Relaxed structures from a DFT study of these cases:
- Pt on Si's site with added H near the interface of Si4O5N2 on Si(001)
- Pt on Si's site near the interface of Si4O5N2 on Si(001)

They can include metastable forms and reference structures, such as a clean host or a free molecule. Learned potentials proposed many of the starting structures, and made any amorphous part.

A periodic cell (H7N22O54PtSi153, charge -2, net moment 1 μB), relaxed in r2SCAN:
237
Lattice="11.5491 0 0 0 11.5491 0 -0.5436 -0.5228 28.8671" pbc="T T T"
O 10.906 7.302 0.166
O 0.385 11.35 0.283
O 3.29 11.318 0.303
Si 10.29 11.421 0.495
Si 2.19 3.557 0.645
Si 9.292 3.845 0.576
O 5.125 6.025 0.577
Si 4.554 7.538 0.642
Si 4.931 11.251 0.621
Si 5.195 3.283 0.828
Si 9.46 7.454 1.01
Si 2.256 7.598 1.01
Si 1.834 11.352 1.109
Si 9.546 1.789 1.808
O 5.544 8.077 1.817
Si 5.454 5.243 2.029
Si 1.774 5.529 2.004
Si 9.535 9.588 1.961
Si 5.467 1.453 2.128
Si 1.822 1.826 2.22
Si 9.358 5.52 2.228
Si 5.517 9.665 2.283
Si 1.801 9.431 2.378
Si 7.561 1.722 3.256
Si 11.34 1.858 3.405
Si 7.364 5.617 3.406
Si 11.389 5.564 3.417
Si 7.595 9.659 3.391
Si 3.627 5.564 3.493
Si 11.321 9.463 3.516
Si 3.677 1.726 3.625
Si 3.672 9.57 3.738
Si 7.46 3.657 4.713
Si 7.473 7.614 4.703
Si 7.558 -0.058 4.819
Si 11.358 3.708 4.846
Si 11.334 7.501 4.809
Si 11.34 11.455 4.79
Si 3.67 3.692 4.903
Si 3.674 7.513 4.869
Si 3.62 11.453 5.052
Si 9.38 3.711 6.124
Si 9.383 7.532 6.131
Si 5.634 -0.111 6.23
Si 9.448 -0.095 6.197
Si 1.721 3.691 6.23
Si 5.613 3.686 6.204
Si 1.712 7.538 6.186
Si 5.614 7.561 6.184
Si 1.646 -0.106 6.26
Si 9.417 1.829 7.548
Si 9.381 5.617 7.52
Si 1.685 9.478 7.538
Si 9.41 9.478 7.503
Si 1.697 1.797 7.615
Si 5.594 1.793 7.591
Si 1.718 5.633 7.578
Si 5.617 5.631 7.554
Si 5.586 9.486 7.553
Si 3.653 1.769 8.93
Si 7.509 1.8 8.934
Si 11.318 1.81 8.937
Si 7.506 5.64 8.944
Si 11.309 5.625 8.901
Si 3.668 5.653 8.928
Si 3.622 9.502 8.881
Si 7.508 9.484 8.909
Si 11.32 9.487 8.89
Si 11.319 7.57 10.238
Si 3.63 -0.153 10.287
Si 7.482 -0.135 10.272
Si 11.329 -0.132 10.264
Si -0.19 3.711 10.304
Si 3.666 3.697 10.276
Si 7.499 3.711 10.299
Si 3.62 7.607 10.28
Si 7.466 7.575 10.294
Si 1.697 -0.182 11.638
Si 5.56 -0.175 11.642
Si 9.404 -0.143 11.623
Si 9.429 3.678 11.642
Si 1.666 7.592 11.629
Si 9.417 7.612 11.612
Si 1.758 3.679 11.666
Si 5.573 3.723 11.663
Si 5.53 7.709 11.662
Si 9.476 5.65 12.891
Si 5.468 5.731 12.905
Si 1.764 1.732 13.039
Si 5.567 1.745 12.986
Si 9.427 1.748 13.023
Si 1.745 5.636 12.976
Si 1.789 9.475 13.017
Si 9.346 9.522 13.021
Si 5.474 9.588 13.169
Si 7.484 5.794 14.062
Si -0.225 9.483 14.233
Si -0.186 5.507 14.309
Si -0.189 1.71 14.39
Si 3.708 1.74 14.425
Si 7.479 1.72 14.37
Si 3.623 5.721 14.415
Pt 3.597 9.391 14.483
Si 7.479 9.636 14.477
Si 7.336 3.854 15.285
Si -0.15 7.514 15.489
Si 7.507 7.569 15.612
Si 3.832 -0.208 15.739
Si 3.67 3.744 15.701
Si -0.18 -0.238 15.755
Si -0.296 3.598 15.79
Si 3.859 7.555 15.911
Si 7.616 -0.026 16.042
Si 9.069 3.87 16.751
Si 5.639 4.42 16.81
Si 9.492 7.122 16.766
Si 1.771 7.816 16.759
H 1.805 9.559 16.939
H 1.785 1.787 17.002
Si 1.757 3.309 16.978
Si 5.788 6.766 16.996
Si 1.819 11.169 16.959
Si 5.572 -0.03 17.298
Si 9.693 -0.044 17.436
N 9.325 5.446 17.402
O 8.329 2.787 17.816
O 5.393 10.122 18.238
O 1.318 7.757 18.344
O 6.05 3.941 18.372
N 9.783 7.645 18.422
O 10.25 1.116 18.51
N 5.686 1.335 18.473
O 9.494 10.247 18.464
Si 6.922 2.597 18.627
O 1.972 3.706 18.571
O 6.314 6.92 18.554
Si 9.736 6.016 18.937
Si 1.854 -0.084 19.328
Si 9.398 8.948 19.418
O 11.153 5.448 19.479
N 3.568 -0.107 19.628
O 3.42 8.665 19.577
Si 4.441 9.937 19.552
Si 4.561 1.306 19.803
Si 1.817 8.358 19.75
N 1.062 1.464 19.913
Si 7.173 7.048 19.905
Si 10.882 1.314 20.001
Si 1.937 3.015 20.043
N 7.814 8.662 20.022
O 7.43 2.322 20.14
N 8.524 5.919 20.132
N 1.211 9.982 20.114
N 3.495 2.509 20.597
O 7.571 -0.314 20.827
Si 0.471 5.689 20.827
O 1.382 7.093 20.766
O 10.37 9.036 20.777
O 5.413 9.694 20.831
O 10.612 0.003 20.903
O 10.177 2.498 20.879
O 1.342 4.274 20.991
H 6.2 6.832 20.979
Si 7.019 9.732 21.07
Si 7.064 1.176 21.246
Si -0.103 10.203 21.191
N 5.385 1.148 21.372
Si 9.041 5.628 21.729
N 10.769 5.848 22.046
H 2.92 0.499 22.109
Si 3.891 1.596 22.082
Si 9.281 2.655 22.244
O 8.651 4.139 22.233
O 8.03 1.633 22.466
O 8.125 6.665 22.585
O 7.323 9.251 22.609
O 0.499 10.398 22.703
Si 7.241 7.796 23.314
O 5.651 7.406 23.372
O 10.214 2.426 23.543
O 3.946 2.047 23.656
H 1.316 4.779 23.726
Si 10.968 6.152 23.725
O 10.799 7.74 24.073
Si 1.001 10.898 24.182
H 7.083 4.378 24.336
N 0.869 5.461 24.325
O 3.229 8.078 24.335
O 2.515 -0.071 24.382
O 9.665 5.525 24.487
O 0.071 0.564 24.693
Si 4.712 7.503 24.685
Si 3.581 1.041 24.919
Si 10.484 1.676 24.942
N 7.839 7.742 24.924
N 0.879 9.479 25.131
N 7.116 4.946 25.172
Si 8.392 6.082 25.323
Si 10.904 8.753 25.34
O 4.914 0.27 25.422
O 4.604 6.019 25.373
O 9.79 9.918 25.425
Si 2.2 8.5 25.541
O 9.195 0.924 25.579
N 5.379 8.615 25.815
O 10.956 2.809 25.982
Si 1.354 5.553 25.977
Si 7.06 8.828 26.03
N 7.269 10.551 26.017
O 3.029 1.952 26.138
Si 5.738 5.138 26.168
O 1.819 7.081 26.229
Si 8.896 11.02 26.232
O 2.484 4.474 26.401
O 2.965 9.391 26.638
Si 5.93 -0.085 26.655
O 10.876 7.918 26.72
N 5.099 3.667 26.791
Si 3.404 3.286 27.019
N 0.007 5.265 27.016
N 8.868 6.155 26.951
Si 4.454 9.101 27.167
O 6.489 1.294 27.301
Si -0.401 3.626 27.355
O 6.293 6.032 27.416
Si 10.456 6.516 27.432
O 7.45 8.382 27.549
O 9.221 11.023 27.823
Si 6.08 2.749 27.931
N 5.098 10.534 27.878
Si 7.623 6.797 27.954
O 0.733 2.829 28.173
O 4.36 7.879 28.2
O 9.905 3.615 28.354
O 7.444 3.443 28.451
H 1.196 7.332 28.523
N 3.19 2.985 28.728

A periodic cell (H7N22O54PtSi153, charge -3), relaxed in r2SCAN:
237
Lattice="11.5491 0 0 0 11.5491 0 -0.5436 -0.5228 28.8671" pbc="T T T"
O 10.907 7.293 0.157
O 0.401 11.333 0.252
O 3.297 11.303 0.287
Si 10.307 11.414 0.49
Si 2.197 3.552 0.647
Si 9.293 3.833 0.566
O 5.132 6.016 0.569
Si 4.558 7.527 0.633
Si 4.938 11.244 0.62
Si 5.199 3.275 0.824
Si 9.464 7.447 1.009
Si 2.263 7.581 1.01
Si 1.842 11.339 1.096
Si 9.551 1.776 1.794
O 5.558 8.073 1.794
Si 5.461 5.231 2.022
Si 1.777 5.514 2.007
Si 9.545 9.582 1.955
Si 5.473 1.444 2.12
Si 1.827 1.813 2.207
Si 9.364 5.506 2.218
Si 5.529 9.656 2.275
Si 1.808 9.42 2.37
Si 7.569 1.712 3.239
Si 11.346 1.838 3.389
Si 7.371 5.604 3.398
Si 11.389 5.55 3.414
Si 7.607 9.643 3.381
Si 3.636 5.551 3.487
Si 11.329 9.447 3.511
Si 3.682 1.717 3.613
Si 3.682 9.555 3.727
Si 7.46 3.64 4.707
Si 7.482 7.6 4.702
Si 7.569 -0.07 4.808
Si 11.359 3.686 4.836
Si 11.335 7.486 4.812
Si 11.349 11.44 4.784
Si 3.672 3.678 4.9
Si 3.678 7.501 4.867
Si 3.631 11.44 5.04
Si 9.383 3.684 6.119
Si 9.388 7.516 6.137
Si 1.721 3.676 6.226
Si 5.618 3.671 6.2
Si 1.717 7.525 6.185
Si 5.62 7.547 6.18
Si 5.643 11.422 6.218
Si 9.456 11.434 6.191
Si 1.658 11.424 6.251
Si 9.419 1.803 7.547
Si 5.62 5.615 7.545
Si 9.392 5.592 7.51
Si 1.693 9.463 7.532
Si 5.591 9.474 7.545
Si 9.415 9.466 7.502
Si 1.703 1.778 7.607
Si 5.598 1.771 7.585
Si 1.718 5.617 7.572
Si 3.658 1.747 8.926
Si 7.507 1.765 8.937
Si 11.325 1.788 8.931
Si 3.673 5.633 8.918
Si 7.516 5.616 8.93
Si 11.313 5.604 8.899
Si 3.629 9.484 8.877
Si 7.512 9.474 8.904
Si 11.328 9.473 8.887
Si 11.318 7.554 10.231
Si 3.629 -0.175 10.289
Si 7.476 -0.166 10.3
Si 11.332 -0.149 10.267
Si -0.18 3.688 10.299
Si 3.671 3.677 10.269
Si 7.505 3.685 10.285
Si 3.627 7.584 10.269
Si 7.482 7.557 10.271
Si 1.698 -0.195 11.645
Si 9.413 -0.166 11.639
Si 9.432 3.647 11.627
Si 5.583 3.696 11.649
Si 1.673 7.557 11.608
Si 9.42 7.605 11.608
Si 5.55 7.677 11.631
Si 5.541 -0.203 11.669
Si 1.766 3.656 11.661
Si 9.476 5.625 12.856
Si 5.494 5.711 12.879
Si 1.77 1.719 13.048
Si 5.57 1.732 12.992
Si 9.438 1.732 13.031
Si 1.755 5.614 12.969
Si 1.782 9.437 12.994
Si 9.372 9.501 13.048
Si 5.481 9.521 13.179
Si 7.5 5.78 14.048
Si -0.204 5.488 14.274
Si -0.197 9.446 14.284
Si -0.179 1.691 14.406
Si 7.483 1.716 14.373
Si 3.718 1.769 14.435
Si 3.66 5.748 14.382
Pt 3.589 9.475 14.484
Si 7.496 9.626 14.488
Si 7.336 3.853 15.286
Si -0.078 7.446 15.512
Si 7.535 7.557 15.596
Si 3.665 3.789 15.686
Si -0.144 -0.255 15.773
Si 3.833 -0.142 15.793
Si -0.296 3.601 15.775
Si 3.834 7.633 15.879
Si 7.627 -0.024 16.047
Si 9.075 3.866 16.747
Si 9.527 7.106 16.747
Si 5.634 4.443 16.802
Si 1.801 7.086 16.871
H 1.8 1.884 16.996
Si 1.759 3.39 16.978
Si 5.782 6.794 16.96
Si 1.834 11.121 16.999
H 1.894 9.647 17.184
Si 5.589 -0.013 17.311
Si 9.714 -0.04 17.432
N 9.327 5.44 17.401
O 8.331 2.794 17.824
O 1.341 7.782 18.308
O 5.402 10.141 18.252
O 6.051 3.963 18.365
N 9.784 7.646 18.411
O 10.259 1.123 18.512
N 5.695 1.353 18.484
O 6.319 6.948 18.522
O 9.498 10.255 18.463
Si 6.922 2.618 18.632
O 1.982 3.751 18.584
Si 9.731 6.019 18.93
Si 1.854 -0.045 19.318
Si 9.404 8.952 19.406
O 11.15 5.455 19.477
N 3.57 -0.091 19.642
O 3.43 8.674 19.589
Si 4.44 9.953 19.559
Si 1.82 8.38 19.714
Si 4.562 1.321 19.807
N 1.064 1.499 19.931
Si 7.169 7.064 19.881
Si 10.888 1.329 20.003
Si 1.94 3.044 20.046
N 7.818 8.674 20.015
N 8.517 5.928 20.123
N 1.211 9.998 20.093
O 7.423 2.351 20.15
N 3.5 2.531 20.601
O 1.376 7.117 20.744
O 7.572 -0.297 20.825
Si 0.472 5.712 20.819
O 10.373 9.044 20.768
O 5.419 9.708 20.836
O 10.622 0.015 20.905
O 10.168 2.508 20.877
O 1.347 4.302 21.002
H 6.192 6.845 20.951
Si 7.025 9.746 21.063
Si 7.061 1.192 21.246
Si -0.094 10.209 21.175
N 5.384 1.16 21.379
Si 9.038 5.64 21.719
N 10.765 5.864 22.037
H 2.911 0.521 22.108
Si 3.889 1.612 22.082
Si 9.278 2.666 22.243
O 8.651 4.152 22.23
O 8.026 1.646 22.469
O 8.12 6.673 22.575
O 7.331 9.261 22.603
O 0.51 10.393 22.691
Si 7.243 7.806 23.306
O 5.652 7.416 23.362
O 10.211 2.434 23.541
O 3.946 2.055 23.659
H 1.321 4.794 23.706
Si 10.966 6.157 23.716
O 10.798 7.744 24.068
Si 1.005 10.895 24.169
H 7.085 4.382 24.325
N 0.867 5.462 24.314
O 3.231 8.077 24.326
O 2.517 -0.07 24.375
O 9.665 5.529 24.477
O 0.071 0.562 24.674
Si 4.715 7.505 24.678
Si 3.582 1.041 24.916
Si 10.488 1.676 24.935
N 7.84 7.745 24.916
N 0.881 9.48 25.123
N 7.118 4.948 25.161
Si 8.391 6.085 25.315
Si 10.907 8.754 25.336
O 4.915 0.267 25.415
O 4.608 6.019 25.361
O 9.793 9.919 25.418
Si 2.202 8.499 25.533
O 9.201 0.923 25.575
N 5.38 8.616 25.809
O 10.971 2.803 25.974
Si 1.354 5.549 25.967
Si 7.061 8.828 26.025
N 7.273 10.55 26.009
O 3.029 1.948 26.135
Si 5.74 5.137 26.16
O 1.821 7.078 26.218
Si 8.9 11.019 26.229
O 2.486 4.472 26.387
Si 5.932 -0.088 26.649
O 2.968 9.391 26.628
O 10.88 7.917 26.714
N 5.101 3.666 26.781
N 8.87 6.158 26.941
Si 3.406 3.285 27.015
N 0.006 5.262 27.003
Si 4.454 9.097 27.163
O 6.493 1.292 27.285
Si -0.395 3.621 27.35
O 6.297 6.033 27.405
Si 10.458 6.514 27.425
O 7.451 8.38 27.543
O 9.227 11.016 27.817
Si 6.081 2.745 27.925
N 5.102 10.529 27.871
Si 7.627 6.795 27.951
O 0.742 2.835 28.168
O 4.353 7.868 28.185
O 9.901 3.603 28.332
O 7.447 3.441 28.434
H 1.201 7.313 28.522
N 3.195 2.982 28.72

A periodic cell (H7N22O54PtSi153, charge -3), relaxed in r2SCAN:
237
Lattice="11.5491 0 0 0 11.5491 0 -0.5436 -0.5228 28.8671" pbc="T T T"
O 10.908 7.296 0.155
O 0.396 11.347 0.278
O 3.296 11.317 0.298
Si 10.3 11.417 0.496
Si 2.197 3.561 0.643
Si 9.298 3.84 0.567
O 5.136 6.027 0.576
Si 4.565 7.54 0.641
Si 4.939 11.254 0.615
Si 5.197 3.284 0.823
Si 9.466 7.452 1.004
Si 2.269 7.599 1.01
Si 1.843 11.352 1.109
Si 9.559 1.786 1.804
O 5.561 8.082 1.809
Si 5.468 5.242 2.027
Si 1.793 5.53 2.006
Si 9.551 9.584 1.961
Si 5.481 1.451 2.119
Si 1.835 1.83 2.218
Si 9.373 5.516 2.221
Si 5.535 9.669 2.279
Si 1.819 9.432 2.378
Si 7.575 1.723 3.247
Si 11.354 1.864 3.403
Si 7.382 5.612 3.406
Si 11.406 5.567 3.413
Si 7.613 9.655 3.39
Si 3.648 5.564 3.495
Si 11.339 9.463 3.515
Si 3.695 1.727 3.621
Si 3.693 9.57 3.737
Si 7.486 3.652 4.714
Si 7.499 7.611 4.707
Si 7.581 -0.057 4.813
Si 11.383 3.715 4.844
Si 11.358 7.502 4.809
Si 11.363 11.458 4.785
Si 3.699 3.69 4.906
Si 3.699 7.516 4.873
Si 3.643 11.454 5.05
Si 9.406 3.717 6.124
Si 9.412 7.536 6.135
Si 5.658 -0.112 6.226
Si 9.474 -0.09 6.193
Si 1.747 3.693 6.231
Si 5.644 3.682 6.211
Si 1.736 7.542 6.19
Si 5.641 7.561 6.188
Si 1.669 -0.103 6.258
Si 9.465 1.834 7.544
Si 9.411 5.62 7.522
Si 1.712 9.483 7.541
Si 9.448 9.486 7.504
Si 1.727 1.798 7.616
Si 5.63 1.783 7.598
Si 1.748 5.632 7.578
Si 5.648 5.63 7.558
Si 5.619 9.489 7.557
Si 3.683 1.769 8.931
Si 7.562 1.804 8.923
Si 11.34 5.616 8.9
Si 3.699 5.654 8.929
Si 3.652 9.508 8.882
Si 7.546 9.499 8.909
Si 11.354 9.49 8.906
Si 11.358 1.798 8.952
Si 7.54 5.649 8.952
Si 11.355 7.561 10.238
Si 3.671 -0.15 10.294
Si -0.161 -0.141 10.301
Si 7.568 -0.117 10.273
Si -0.161 3.705 10.309
Si 3.69 3.698 10.277
Si 7.527 3.709 10.293
Si 3.653 7.611 10.277
Si 7.508 7.597 10.298
Si 5.631 -0.089 11.601
Si 9.448 3.647 11.638
Si 1.699 7.56 11.627
Si 9.46 7.606 11.619
Si 1.761 -0.212 11.683
Si 9.475 -0.166 11.676
Si 1.784 3.661 11.673
Si 5.6 3.755 11.658
Si 5.566 7.762 11.652
Si 9.477 5.624 12.863
Si 5.502 5.78 12.88
Si 5.576 1.797 13.002
Si 1.769 5.612 12.984
Si 1.873 9.41 13.042
Si 1.787 1.72 13.062
Si 9.471 1.741 13.066
Si 9.476 9.48 13.077
Si 5.589 9.696 13.107
Si 7.501 5.803 14.058
Si -0.209 5.437 14.269
Si -0.097 9.389 14.338
Si 7.494 1.725 14.376
Si 3.678 5.779 14.391
Pt 3.76 9.345 14.423
Si -0.143 1.666 14.451
Si 3.712 1.778 14.457
Si 7.553 9.646 14.47
Si 7.322 3.865 15.283
Si -0.104 7.366 15.55
Si 7.475 7.579 15.61
Si 3.88 -0.261 15.654
Si 3.611 3.803 15.708
Si -0.26 3.57 15.827
Si -0.098 11.254 15.798
Si 7.655 -0.029 16.048
Si 3.659 7.609 15.991
Si 9.068 3.85 16.74
Si 5.605 4.446 16.789
Si 9.471 7.087 16.75
H 2.195 1.307 16.907
Si 1.89 -0.278 17.005
Si 1.703 4.317 17.049
Si 1.691 6.798 16.975
Si 5.698 6.802 16.97
H 2.029 9.735 17.244
Si 5.582 -0.054 17.277
Si 9.734 -0.061 17.434
N 9.3 5.421 17.408
O 8.301 2.766 17.795
O 5.373 10.111 18.229
O 6.025 3.939 18.345
N 5.663 1.319 18.449
O 1.321 7.59 18.382
N 9.764 7.628 18.41
O 10.246 1.11 18.516
O 6.291 6.92 18.523
O 9.488 10.237 18.464
Si 6.891 2.591 18.602
O 1.984 3.685 18.557
Si 9.715 6.004 18.934
Si 1.81 -0.081 19.315
Si 9.384 8.933 19.406
O 11.133 5.44 19.488
Si 4.408 9.919 19.537
N 3.541 -0.127 19.634
O 3.413 8.626 19.583
Si 1.805 8.319 19.726
Si 4.532 1.285 19.778
Si 7.146 7.045 19.875
Si 10.874 1.307 20.01
N 1.042 1.485 19.968
Si 1.919 3.015 20.025
N 7.795 8.654 20.003
O 7.393 2.324 20.122
N 8.5 5.915 20.127
N 1.19 9.933 20.091
N 3.486 2.507 20.575
O 7.553 -0.318 20.81
Si 0.458 5.687 20.835
O 1.366 7.087 20.813
O 10.34 9.013 20.778
O 5.395 9.681 20.815
O 10.61 -0.02 20.897
O 10.135 2.478 20.882
O 1.333 4.278 20.992
H 6.18 6.827 20.956
Si 6.998 9.728 21.045
Si 7.035 1.171 21.223
Si -0.11 10.17 21.168
N 5.36 1.128 21.355
Si 9.017 5.62 21.72
N 10.743 5.836 22.046
H 2.887 0.509 22.102
Si 3.87 1.594 22.056
Si 9.244 2.646 22.24
O 8.62 4.135 22.235
O 7.989 1.629 22.456
O 8.108 6.654 22.59
O 7.309 9.248 22.59
O 0.496 10.373 22.689
Si 7.23 7.798 23.299
O 5.64 7.404 23.367
O 10.171 2.424 23.547
O 3.937 2.043 23.638
H 1.339 4.822 23.695
Si 10.953 6.147 23.716
O 10.785 7.736 24.069
Si 0.995 10.889 24.156
H 7.074 4.388 24.327
N 0.858 5.458 24.317
O 3.222 8.079 24.333
O 2.506 -0.076 24.377
O 9.661 5.521 24.494
O 0.059 0.555 24.663
Si 4.705 7.506 24.68
Si 3.575 1.04 24.898
Si 10.479 1.67 24.932
N 7.829 7.746 24.914
N 0.872 9.478 25.124
N 7.109 4.95 25.167
Si 8.383 6.088 25.314
Si 10.899 8.75 25.331
O 4.909 0.269 25.411
O 4.597 6.024 25.375
O 9.784 9.913 25.426
Si 2.192 8.5 25.537
O 9.199 0.922 25.595
N 5.372 8.62 25.809
O 10.974 2.795 25.972
Si 1.349 5.55 25.964
Si 7.054 8.83 26.021
N 7.267 10.553 26.013
O 3.032 1.951 26.125
Si 5.734 5.142 26.164
O 1.817 7.077 26.224
Si 8.895 11.016 26.235
O 2.48 4.472 26.392
Si 5.925 -0.082 26.643
O 2.957 9.387 26.639
O 10.877 7.915 26.713
N 5.098 3.67 26.785
N 8.862 6.161 26.943
Si 3.404 3.284 27.008
N 0.002 5.26 27.003
Si 4.449 9.103 27.161
O 6.484 1.296 27.29
Si -0.398 3.619 27.343
O 6.292 6.034 27.413
Si 10.453 6.513 27.421
O 7.443 8.384 27.542
O 9.222 11.009 27.826
Si 6.079 2.751 27.924
Si 7.622 6.801 27.949
N 5.096 10.537 27.869
O 0.733 2.834 28.175
O 4.364 7.881 28.196
O 9.899 3.605 28.329
O 7.444 3.44 28.449
H 1.205 7.329 28.523
N 3.194 2.985 28.718

A periodic cell (H7N22O54PtSi153, charge +2, net moment 1 μB), relaxed in HSE06:
237
Lattice="11.5491 0 0 0 11.5491 0 -0.5436 -0.5228 28.8671" pbc="T T T"
O 10.914 7.289 0.167
O 3.295 11.334 0.334
O 0.386 11.364 0.32
Si 10.295 11.424 0.506
Si 9.294 3.838 0.567
O 5.139 6.037 0.603
Si 4.934 11.253 0.617
Si 2.195 3.564 0.651
Si 4.563 7.546 0.668
Si 5.184 3.291 0.822
Si 9.469 7.451 0.994
Si 2.262 7.598 1.023
Si 1.839 11.363 1.124
Si 9.555 1.794 1.818
O 5.529 8.078 1.869
Si 5.456 5.244 2.035
Si 1.785 5.533 2.019
Si 9.546 9.585 1.956
Si 5.474 1.463 2.132
Si 1.832 1.839 2.236
Si 9.369 5.521 2.219
Si 5.518 9.674 2.288
Si 1.807 9.435 2.383
Si 7.573 1.734 3.254
Si 11.343 1.874 3.41
Si 7.378 5.62 3.403
Si 11.392 5.57 3.415
Si 7.607 9.668 3.377
Si 3.633 5.576 3.498
Si 11.325 9.471 3.511
Si 3.691 1.738 3.628
Si 3.675 9.588 3.741
Si 7.48 3.669 4.717
Si 7.483 7.626 4.684
Si 11.346 -0.084 4.777
Si 7.568 -0.049 4.807
Si 11.341 7.509 4.796
Si 3.683 3.706 4.903
Si 11.36 3.723 4.852
Si 3.682 7.529 4.859
Si 3.628 -0.08 5.053
Si 9.39 3.733 6.146
Si 9.389 7.549 6.112
Si 1.648 -0.09 6.244
Si 5.649 -0.098 6.213
Si 9.457 -0.082 6.184
Si 1.729 3.707 6.219
Si 5.629 3.701 6.194
Si 1.719 7.551 6.166
Si 5.626 7.574 6.16
Si 9.425 1.828 7.549
Si 5.63 5.652 7.53
Si 9.395 5.663 7.53
Si 1.688 9.492 7.509
Si 5.601 9.496 7.524
Si 9.422 9.491 7.483
Si 1.701 1.81 7.594
Si 5.61 1.804 7.571
Si 1.726 5.651 7.559
Si 3.631 9.519 8.833
Si 3.663 1.8 8.889
Si 7.51 1.813 8.928
Si 11.335 1.837 8.925
Si 3.68 5.658 8.889
Si 7.503 5.66 8.937
Si 11.338 5.662 8.905
Si 7.516 9.494 8.885
Si 11.335 9.509 8.871
Si 3.637 -0.135 10.223
Si 11.315 -0.117 10.239
Si 3.675 3.715 10.245
Si 3.629 7.626 10.218
Si 11.342 7.622 10.248
Si 7.497 -0.14 10.252
Si -0.189 3.74 10.283
Si 7.515 3.731 10.279
Si 7.502 7.605 10.283
Si 1.718 -0.075 11.575
Si 5.54 -0.128 11.599
Si 9.404 -0.118 11.617
Si 1.763 3.724 11.617
Si 5.583 3.723 11.617
Si 9.437 3.698 11.622
Si 1.731 7.603 11.626
Si 9.443 7.609 11.619
Si 5.516 7.663 11.611
Si 9.515 5.649 12.893
Si 5.516 5.712 12.875
Si 1.731 1.8 13.001
Si 5.592 1.768 12.959
Si 9.405 1.777 13.002
Si 1.761 5.649 12.963
Si 9.366 9.532 12.986
Si 1.745 9.588 12.95
Si 5.59 9.579 13.074
Si 7.514 5.801 14.037
Si -0.216 1.732 14.349
Si 3.693 1.787 14.324
Si -0.149 5.499 14.319
Si 3.663 5.724 14.349
Si -0.227 9.509 14.299
Si 7.475 1.737 14.37
Pt 3.652 9.431 14.412
Si 7.517 9.636 14.534
Si 7.332 3.88 15.27
Si -0.183 7.508 15.5
Si 7.522 7.548 15.595
Si -0.246 -0.18 15.745
Si 3.771 -0.141 15.715
Si 3.668 3.748 15.699
Si 11.229 3.577 15.787
Si 3.881 7.584 15.899
Si 7.617 -0.007 16.044
Si 9.048 3.871 16.756
Si 5.635 4.418 16.807
Si 9.474 7.102 16.804
Si 1.704 7.993 16.782
H 1.705 9.588 16.82
H 1.808 1.682 16.932
Si 1.734 -0.223 16.959
Si 1.734 3.253 16.962
Si 5.826 6.766 17.009
Si 5.588 -0.072 17.308
N 9.328 5.434 17.41
Si 9.666 -0.046 17.479
O 8.29 2.75 17.75
O 5.355 10.081 18.184
O 6.03 3.909 18.339
O 1.393 7.708 18.338
N 5.636 1.316 18.407
N 9.786 7.63 18.424
O 9.488 10.21 18.433
O 10.234 1.106 18.521
O 1.972 3.604 18.531
O 6.34 6.927 18.539
Si 6.9 2.561 18.597
Si 9.737 6.002 18.965
Si 1.856 -0.108 19.382
Si 9.397 8.931 19.433
O 11.162 5.445 19.472
Si 4.445 9.912 19.549
N 3.567 -0.134 19.575
O 3.434 8.64 19.562
Si 4.547 1.288 19.796
Si 1.842 8.32 19.775
N 1.053 1.421 19.898
Si 7.181 7.039 19.931
Si 10.867 1.283 20.028
Si 1.931 2.977 20.047
N 7.815 8.653 20.02
O 7.42 2.263 20.08
N 8.522 5.909 20.136
N 1.213 9.948 20.08
N 3.485 2.471 20.577
O 7.576 -0.331 20.814
Si 0.462 5.666 20.842
O 1.393 7.062 20.754
O 10.394 9.005 20.756
O 5.429 9.694 20.798
O 10.613 -0.051 20.88
O 10.175 2.458 20.899
O 1.334 4.243 20.946
H 6.162 6.818 20.957
Si 7.029 9.721 21.087
Si 7.067 1.154 21.233
Si -0.09 10.168 21.203
N 5.384 1.129 21.325
Si 9.037 5.626 21.755
N 10.769 5.845 22.045
H 2.944 0.455 22.081
Si 3.902 1.564 22.085
O 8.648 4.127 22.205
Si 9.274 2.647 22.27
O 8.01 1.637 22.443
O 8.098 6.68 22.546
O 7.317 9.242 22.608
O 0.547 10.375 22.677
Si 7.225 7.789 23.33
O 5.639 7.415 23.369
O 3.966 2.018 23.639
O 10.188 2.42 23.565
Si 10.966 6.152 23.74
H 1.2 4.658 23.788
O 10.809 7.734 24.086
Si 1.014 10.885 24.182
N 0.86 5.445 24.323
O 3.232 8.077 24.341
O 2.516 -0.063 24.364
H 7.085 4.349 24.362
O 9.633 5.529 24.441
O 0.058 0.544 24.638
Si 4.71 7.5 24.696
Si 3.59 1.029 24.924
N 7.83 7.734 24.925
Si 10.49 1.655 24.956
N 0.885 9.473 25.126
N 7.113 4.943 25.177
Si 8.384 6.075 25.324
O 4.917 0.255 25.423
O 4.611 6.019 25.378
Si 10.912 8.746 25.358
Si 2.203 8.488 25.546
O 9.791 9.9 25.453
O 9.211 0.906 25.601
N 5.378 8.61 25.828
O 10.995 2.778 25.986
Si 1.349 5.54 25.977
Si 7.057 8.824 26.04
N 7.272 10.545 26.032
O 3.045 1.954 26.127
Si 5.739 5.139 26.174
O 1.809 7.066 26.216
Si 8.9 11.006 26.253
O 2.477 4.462 26.396
Si 5.93 -0.089 26.659
O 10.896 7.904 26.73
O 2.96 9.364 26.658
N 5.1 3.67 26.8
N 8.879 6.154 26.943
Si 3.407 3.287 27.013
N 0.005 5.246 27.018
Si 4.454 9.095 27.178
O 6.475 1.291 27.307
Si -0.402 3.609 27.355
O 6.302 6.026 27.423
Si 10.465 6.505 27.432
O 7.458 8.375 27.552
O 9.22 11.017 27.846
Si 6.073 2.746 27.929
Si 7.632 6.792 27.941
N 5.092 10.536 27.885
O 0.711 2.828 28.214
O 4.377 7.902 28.246
O 9.882 3.589 28.325
O 7.423 3.427 28.494
H 1.201 7.319 28.536
N 3.185 2.991 28.728
